Calculated properties

[r2SCAN ΔSCF on r2SCAN+rVV10 geometries] bixbyite In2O3(111) fluorinated to 3.4 bridge-bonded F atoms nm⁻², surface In atom (bonded to 5 O, and to O of the adsorbate; 1.5 Å below the adsorbate-free surface's top heavy atom; one of 2 alike) beside reacted HCOOH (split into CHO2 (on In) and H (on O)), θ = 0.56 nm⁻² (remark: its lab check passed, but had no case like this; its calibration, in a metal, may not carry over; other products may be lower): In 3d5/2 core ionization energy (relative to the vacuum level of the surface with no adsorbate, calibrated using one experimental peak) = 450.17 eV
[HSE06 ΔSCF on r2SCAN+rVV10 geometries] InP(110) (clean surface), surface In atom (bonded to 3 P, and to N of the adsorbate; 0.4 Å below the adsorbate-free surface's top heavy atom) beside intact adsorbed pyridine, θ = 0.68 nm⁻² (remark: its lab check passed, but had no case like this; its calibration, in a metal, may not carry over): In 3d5/2 core ionization energy (relative to the vacuum level of the surface with no adsorbate, calibrated using one experimental peak) = 449.21 eV
[r2SCAN ΔSCF on r2SCAN+rVV10 geometries] bare Cu(111), In atom (bonded to 3 C, and to 3 Cu of the surface) of intact adsorbed InCp, coverage 1.14 per nm² (remark: its lab check passed, but had no case like this; its calibration, in a metal, may not carry over): binding energy of the In 3d5/2 photoemission line (zero at the Fermi level, calibrated using one measured line) = 444.34 eV
[PBEsol ΔSCF on r2SCAN+rVV10 geometries] Ru(0001) with a quarter monolayer of atomic oxygen adsorbed at hcp hollows in a (2×2) arrangement, In atom (in C2H6In; bonded to 2 C, and to O of the surface) of the adsorbed product of the step InMe3 → InMe2* + Me*, θ = 0.99 nm⁻² (remark: its lab check passed, but had no case like this; its calibration, in a metal, may not carry over; the product may have lower forms): binding energy of the In 3d5/2 photoemission line (zero at the Fermi level, calibrated using one measured line) = 445.29 eV